First-principles data

Li2ZnSnS4 (space group I-42m) was studied in PBE (remark: doubtful), where its hole mass (harmonic mean over directions) equals 0.623 m_e.